Task: estimate the DFT-r2SCAN result for GaFeGe₂ (space group C2/m).
Answer: B_0 73 GPa